Computed values

| Compound | System | Theory | Remark | Result |
|---|---|---|---|---|
| thermal ALD of RuAl on Al/Ru-terminated RuAl(110) from Ru(Me-amd)2(CO)2, then AlH3(N(CH3)3) | doses: 10 Pa for 2 s then 100 Pa for 10 s, with 5 s purges, Me-amd: N,N'-dimethylacetamidinate | a mean-field microkinetic model on optB88-vdW//rev-vdW-DF2 (worse than guessing on published processes) | this model missed its lab check; the precursor already loosens a ligand as it lands; the model has no sink for the precursor's carbon, so any that stays limits growth; the cycles deposit an excess of the co-reactant's metal, off the film's composition, with solid C favoured; the co-reactant alone keeps depositing its own metal | net per-cycle Al growth at 300 °C 1.2e+07 atoms/nm²; net per-cycle Ru growth at 300 °C 0.96 atoms/nm²; net per-cycle Al growth at 400 °C 1.1e+07 atoms/nm²; net per-cycle Ru growth at 400 °C 2.0 atoms/nm² |
| thermal ALD of CuAl2 on Al/Cu-terminated θ-CuAl2(101) from Cu(hfac)(cod), then Al(CH3)3, then H2 | doses: 10 Pa for 2 s then 100 Pa for 10 s then 100 Pa for 10 s, with 5 s purges, cod: 1,5-cyclooctadiene, hfac: hexafluoroacetylacetonate | a mean-field microkinetic model on RPBE//rev-vdW-DF2 (worse than guessing on published processes) | this model missed its lab check; the precursor already loosens a ligand as it lands; the model has no sink for the precursor's carbon, so any that stays limits growth; saturation is unsure, as dense layers rebuild the surface; the cycles deposit an excess of the co-reactant's metal, with solid Al2O3 favoured; the co-reactant alone keeps depositing its own metal | net per-cycle Al growth at 400 °C 26 atoms/nm²; net per-cycle Cu growth at 400 °C 0.027 atoms/nm² |
| thermal ALD of CuAl on Al/Cu-terminated η2-CuAl(001) (axes b < c < a) from Cu(hfac)(cod), then AlI3, then H2 | doses: 10 Pa for 2 s then 100 Pa for 10 s then 100 Pa for 10 s, with 5 s purges, cod: 1,5-cyclooctadiene, hfac: hexafluoroacetylacetonate | a mean-field microkinetic model on r2SCAN+rVV10//rev-vdW-DF2 (worse than guessing on published processes) | this model missed its lab check; the precursor already loosens a ligand as it lands; the model has no sink for the precursor's carbon, so any that stays limits growth; saturation is unsure, as dense layers rebuild the surface; no growth of CuAl, with solid Al2O3 favoured; that may be false, as this functional puts deposition too far uphill | net per-cycle Al growth at 400 °C 0.00 atoms/nm²; net per-cycle Cu growth at 400 °C 0.00 atoms/nm² |
| thermal ALD of Ni2Al3 on Al-terminated Ni2Al3(10-11) from Ni(acac)2, then AlH3(N(CH3)3) | doses: 10 Pa for 2 s then 100 Pa for 10 s, with 5 s purges, acac: acetylacetonate | a mean-field microkinetic model on RPBE//rev-vdW-DF2 (worse than guessing on published processes) | this model missed its lab check; the precursor already loosens a ligand as it lands; the model has no sink for the precursor's carbon, so any that stays limits growth; saturation is unsure, as dense layers rebuild the surface; the cycles deposit an excess of the co-reactant's metal, with solid Al2O3 favoured; the co-reactant alone keeps depositing its own metal; not yet steady | net per-cycle Al growth at 400 °C 1e+07 atoms/nm²; net per-cycle Ni growth at 400 °C 0.013 atoms/nm² |
| NiAl growth by thermal ALD on aluminum-terminated NiAl(100) from nickel N,N'-dimethylacetamidinate, Ni(Me-amd)2, then Al(CH<sub>3</sub>)<sub>3</sub> and finally H<sub>2</sub> | doses: 10 Pa for 2 s then 100 Pa for 10 s then 100 Pa for 10 s, with 5 s purges, Me-amd: N,N'-dimethylacetamidinate | a mean-field microkinetic model on r2SCAN+rVV10//rev-vdW-DF2 (worse than guessing on published processes) | this model missed its lab check; growth from the precursor alone may be false; the precursor already loosens a ligand as it lands; the model has no sink for the precursor's carbon, so any that stays limits growth; unlimited, CVD-like growth from an endless supply of gas, with solid C favoured | net per-cycle Al growth at 100 °C 0.18 atoms/nm²; net per-cycle Ni growth at 100 °C 0.23 atoms/nm²; net per-cycle Al growth at 200 °C 0.41 atoms/nm²; net per-cycle Ni growth at 200 °C 0.41 atoms/nm² |
| thermal ALD of ZrAl3 on Al-terminated D023-ZrAl3(110) from ZrI4, then Al(CH3)3 | doses: 10 Pa for 2 s then 100 Pa for 10 s, with 5 s purges | a mean-field microkinetic model on RPBE//rev-vdW-DF2 (worse than guessing on published processes) | this model missed its lab check; saturation is unsure, as dense layers rebuild the surface; no growth of ZrAl3, with solid C favoured; that may be false, as this functional puts deposition too far uphill; the co-reactant alone keeps depositing its own metal; not yet steady | net per-cycle Al growth at 300 °C 0.10 atoms/nm²; net per-cycle Zr growth at 300 °C 0.031 atoms/nm² |
| thermal ALD of CoAl on Al/Co-terminated CoAl(110) from Co(EtCp)2, then AlCl3, then H2 | doses: 10 Pa for 2 s then 100 Pa for 10 s then 100 Pa for 10 s, with 5 s purges | a mean-field microkinetic model on optB88-vdW//rev-vdW-DF2 (worse than guessing on published processes) | this model missed its lab check; the model has no sink for the precursor's carbon, so any that stays limits growth; self-limited growth, off the film's composition, with solid C favoured | net per-cycle Al growth at 400 °C 0.035 atoms/nm²; net per-cycle Co growth at 400 °C 0.30 atoms/nm² |
| thermal ALD of Al3Sc on Al/Sc-terminated Al3Sc(111) from Sc(Me-amd)Cp2, then Al(CH3)3 | doses: 10 Pa for 2 s then 100 Pa for 10 s, with 5 s purges, Me-amd: N,N'-dimethylacetamidinate | a mean-field microkinetic model on r2SCAN+rVV10//rev-vdW-DF2 (worse than guessing on published processes) | this model missed its lab check; the model has no sink for the precursor's carbon, so any that stays limits growth; the cycles deposit an excess of the co-reactant's metal, with solid C favoured; the co-reactant alone keeps depositing its own metal; not yet steady | net per-cycle Al growth at 400 °C 1.1 atoms/nm² |